Compound, Symmetry, Case, Method, Remark, Mean strain normal to the load axis [%]
Pt₃Cu, Pmmm, [001] axis strained uniaxially by +2.4%, GGA-PBE, doubtful, -0.972
InScZnO4, R3m, -2% uniaxial strain along [11-20], DFT-LDA, -, 0.752
calcite-type SrCO3, R-3c, +1.5% uniaxial strain along [1-100], r²SCAN, -, -0.657
Ca₂In₃As₃, P4mm, [110] axis strained uniaxially by +0.5%, GGA-PBEsol, -, -0.153